Calculated properties

1. molybdenum (Mo) (Im-3m), Si-Cl complex formed by replacing two Mo atoms with one Si and one Cl, 108 sites, pair separation 4.79 Å, site-to-site distance 4.46 Å, zero shared host neighbours: RPBE on rescaled r2SCAN geometries (remark: the same calculation in r2SCAN missed its lab check on indium's pairs in Cu and Ag; may not be converged with the k-mesh) E_bind (> 0 attractive, < 0 repulsive) -0.016 eV
2. ruthenium metal (Ru) (P63/mmc), interstitial oxygen atom paired with a substitutional sulfur atom on the ruthenium site, 96-atom host supercell: RPBE on rescaled r2SCAN geometries (remark: not checked against measurements; the interaction reaches far, so further shells and periodic images may matter) E_bind for the most energetically favourable geometry found (positive if bound) 1.266 eV
3. one Br atom on free-standing graphene with a divacancy whose 4 rim atoms are replaced by N and O in turn: r2SCAN+rVV10 (remark: barely checked against measurements) energy required to remove the atom from its most stable site to the free-atom state 1.08 eV, E(adsorbed) − E(sheet) − ½E(Br2), deepest site 0.08 eV, deepest-site energy referenced to an adatom on the defect-free sheet -0.34 eV
4. cobalt (Co) (Fm-3m), Ti_Co + O_i defect complex, N = 108 sites, r = 3.96 Å, 1 common host neighbour, neighbours of O: 6 Co, moments aligned antiparallel: PBEsol on rescaled r2SCAN geometries (remark: not checked against measurements) E_bind (> 0 attractive, < 0 repulsive) -0.017 eV
5. copper (Cu) (Fm-3m), Co-Cl complex formed by replacing two Cu atoms with one Co and one Cl, 108-site cell, d_pair = 2.37 Å, site-to-site distance 2.53 Å, 4 host neighbors in common: PBEsol on rescaled r2SCAN geometries (remark: the same calculation in r2SCAN missed its lab check on indium's pairs in Cu and Ag) E_bind (> 0 attractive, < 0 repulsive) 0.061 eV
6. nickel monosilicide (NiSi) (Pnma), Pt_Ni + H_i defect complex, MnP-type structure, 96-site supercell, separation 2.16 Å, no shared host neighbours, H with 2 Ni neighbours: r2SCAN (remark: not checked against measurements) E_bind (> 0 attractive, < 0 repulsive) -0.171 eV
7. aluminum (Al) (Fm-3m), Si_Al + H_i defect complex, separated by 3.29 Å, 3 host atoms adjacent to both, 6 Al around H, 108-site supercell: PBEsol on rescaled r2SCAN geometries (remark: not checked against measurements) E_bind (> 0 attractive, < 0 repulsive) -0.064 eV